Simulation summary

[HSE06 with spin–orbit coupling] LaYCrN4 (P21/m), electrons: Seebeck coefficient at 300 K (doping 1e+18 per cm³) = -616 μV/K, Seebeck coefficient at 300 K (doping 1e+19 per cm³) = -418 μV/K, Seebeck coefficient at 300 K (doping 1e+20 per cm³) = -222 μV/K, Seebeck coefficient at 300 K (doping 1e+21 per cm³) = -51 μV/K
[r2SCAN with spin–orbit coupling] silver bismuth indium sulfide (Ag4Bi3InS8) (R-3m, no. 166), electrons (remark: The undoped crystal's own electrons and holes change the coefficient by 10 μV/K or more up to 10²⁰ per cm³ at 300 K, up to 10²⁰ at 600 K and up to 10²⁰ at 900 K, and the second set's often at heavier doping and lower temperature too. Those values, of which some even have their sign reversed, hang on the overlap, and on giving electrons and holes the same relaxation time. r2SCAN can close a real gap. HSE06 gives these bands a gap of 0.06 eV): Seebeck coefficient at 900 K (doping 1e+18 per cm³) = 51 μV/K, Seebeck coefficient at 900 K (doping 1e+19 per cm³) = 46 μV/K, Seebeck coefficient at 900 K (doping 1e+20 per cm³) = 0 μV/K
[r2SCAN with spin–orbit coupling] NdB3O6 (C2/c), holes: Seebeck coefficient at 600 K (doping 1e+18 per cm³) = 756 μV/K, Seebeck coefficient at 600 K (doping 1e+19 per cm³) = 558 μV/K, Seebeck coefficient at 600 K (doping 1e+20 per cm³) = 361 μV/K, Seebeck coefficient at 600 K (doping 1e+21 per cm³) = 172 μV/K
[r2SCAN+U] CrTiF6 (C2/m) (remark: has imaginary modes; without LO-TO splitting): top optical phonon = 614 cm⁻¹